Computed values

| Compound | System | Method | Remark | Result |
|---|---|---|---|---|
| amorphous InGaZnO4 | O atom (bonded to 1 In, 2 Ga and 1 Zn; 2.92 Å from the defect) at an O vacancy (charge 0; the missing O was bonded to 2 In and 2 Ga; nearest metals In at 1.6 Å, Ga at 2.0 Å, Ga at 2.4 Å, In at 2.6 Å and Zn at 2.9 Å) | LAK on r²SCAN geometries | such values missed their lab check; a learned potential made the glass | NQCC C_Q for ¹⁷O -3.42 MHz |
| a-In–Ga–Zn–O with cation ratio In:Ga:Zn = 1:3:2 | O atom (of a hydroxyl; neighbours Zn at 1.94 Å (which has 4 O), Zn at 1.98 Å (4 O), Zn at 2.16 Å (4 O); H at 0.998 Å; 1.0 Å from the defect) at interstitial H (charge +1; as a hydroxyl; nearest metals Zn at 2.2 Å, Zn at 2.4 Å, Ga at 2.4 Å, Zn at 2.5 Å and Zn at 2.5 Å) | LAK on r²SCAN geometries | such values missed their lab check; a learned potential made the glass; the sign means little, as η is near 1 | NQCC C_Q for ¹⁷O -4.13 MHz; quadrupole asymmetry parameter η 0.82 |
| amorphous In2O3 | O atom (bonded to 4 In; 3.18 Å from the defect) at an O vacancy (charge 0; the missing O was bonded to 3 In; nearest metals In at 1.5 Å, In at 2.0 Å, In at 2.3 Å, In at 3.4 Å and In at 3.6 Å) | LAK on r²SCAN geometries | such values missed their lab check; a learned potential made the glass; it may ionize in a larger cell | NQCC C_Q for ¹⁷O -1.84 MHz |
| a-In–Ga–Zn–O with cation ratio In:Ga:Zn = 3:1:1 | O atom (bonded to 1 Ga and 2 Zn; 3.08 Å from the defect) at an O vacancy holding one H (charge +1; as H on metal; the missing O was bonded to 2 In and 1 Zn; nearest metals In at 1.9 Å, In at 2.2 Å, Zn at 3.0 Å, Ga at 3.2 Å and In at 3.7 Å) | LAK on r²SCAN geometries | such values missed their lab check; a learned potential made the glass; includes a lasting rearrangement of the glass; the sign means little, as η is near 1 | NQCC C_Q for ¹⁷O -3.96 MHz |
| a-In–Ga–Zn–O with cation ratio In:Ga:Zn = 1:1:4 | O atom (bonded to 1 In, 1 Ga and 1 Zn; 3.76 Å from the defect) at an O vacancy holding one H (charge +1; as H on metal; the missing O was bonded to 1 Ga and 2 Zn; nearest metals Ga at 1.7 Å, Zn at 1.9 Å, Zn at 2.9 Å, Ga at 3.4 Å and Zn at 3.4 Å) | HSE06 on r²SCAN geometries | such values missed their lab check; a learned potential made the glass | NQCC C_Q for ¹⁷O 5.36 MHz |
| a-In–Ga–Zn–O with cation ratio In:Ga:Zn = 2:1:1 | O atom (bonded to 3 In and 1 Zn; 2.98 Å from the defect) at an O vacancy holding two H (charge +2; as one H on metal and a hydroxyl; the missing O was bonded to 1 In, 1 Ga and 2 Zn; nearest metals In at 1.8 Å, Zn at 2.0 Å, Zn at 2.2 Å, Ga at 2.4 Å and Zn at 3.6 Å) | r²SCAN | such values missed their lab check; a learned potential made the glass | NQCC C_Q for ¹⁷O -2.15 MHz; quadrupole asymmetry parameter η 0.17 |
| amorphous oxide of In and Zn in the atomic ratio 5:1 | O atom (bonded to 3 In and 1 Zn at 2.07 to 2.42 Å), pristine, quenched model 1 | r²SCAN | such values missed their lab check; a learned potential made the glass | NQCC C_Q for ¹⁷O 3.56 MHz; quadrupole asymmetry parameter η 0.58 |
| a-In–Ga–Zn–O with cation ratio In:Ga:Zn = 1:2:1 | O atom (bonded to 2 Ga and 1 Zn; 2.53 Å from the defect) at interstitial H (charge -1; as H on metal; nearest metals In at 1.8 Å, Ga at 2.2 Å, Ga at 2.7 Å, Zn at 3.1 Å and In at 3.1 Å) | r²SCAN | such values missed their lab check; a learned potential made the glass; usually not the lowest form at this charge | NQCC C_Q for ¹⁷O 5.76 MHz; quadrupole asymmetry parameter η 0.15 |
| amorphous oxide of Ga and Zn in the atomic ratio 1:2 | O atom (neighbours Ga at 1.81 Å (which has 4 O), Zn at 1.93 Å (4 O), Zn at 1.95 Å (4 O); 3.37 Å from the defect) at an O vacancy holding one H (charge -1; as H on metal; the missing O was bonded to 2 Ga and 1 Zn; nearest metals Zn at 1.6 Å, Ga at 1.8 Å, Zn at 3.0 Å, Ga at 3.2 Å and Zn at 3.3 Å) | HSE06 on r²SCAN geometries | such values missed their lab check; a learned potential made the glass; metals trap two of the electrons, and in HSE06 such forms are almost never as stable as charge +1 | NQCC C_Q for ¹⁷O 5.90 MHz; quadrupole asymmetry parameter η 0.26 |
| a-In–Ga–Zn–O with cation ratio In:Ga:Zn = 4:2:3 | O atom (bonded to 4 In; 3.60 Å from the defect) at an O vacancy (charge 0; the missing O was bonded to 4 In; nearest metals In at 2.2 Å, In at 2.2 Å, In at 2.4 Å, In at 2.4 Å and In at 3.1 Å) | r²SCAN | such values missed their lab check; a learned potential made the glass | NQCC C_Q for ¹⁷O 3.19 MHz; quadrupole asymmetry parameter η 0.38 |
| amorphous oxide of In and Zn in the atomic ratio 1:3 | O atom (bonded to 1 In and 2 Zn; 1.50 Å from the defect) at interstitial H (charge -1; as a hydroxyl; nearest metals Zn at 2.3 Å, Zn at 2.4 Å, In at 2.7 Å, Zn at 2.7 Å and Zn at 2.8 Å) | r²SCAN | such values missed their lab check; a learned potential made the glass; it may ionize in a larger cell; metals trap two of the electrons, and in HSE06 such forms are almost never as stable as charge +1 | NQCC C_Q for ¹⁷O 4.03 MHz; quadrupole asymmetry parameter η 0.27 |
| amorphous In-Ga-Zn oxide (In:Ga:Zn = 1:1:2) | O atom (neighbours Zn at 1.92 Å (which has 4 O), Zn at 1.97 Å (6 O), In at 2.12 Å (5 O), Ga at 2.17 Å (6 O); 2.95 Å from the defect) at an O vacancy (charge 0; the missing O was bonded to 1 In, 1 Ga and 2 Zn; nearest metals Zn at 1.8 Å, Ga at 2.1 Å, In at 2.5 Å, Zn at 2.6 Å and Zn at 2.9 Å) | LAK on r²SCAN geometries | such values missed their lab check; a learned potential made the glass | NQCC C_Q for ¹⁷O 2.72 MHz; quadrupole asymmetry parameter η 0.11 |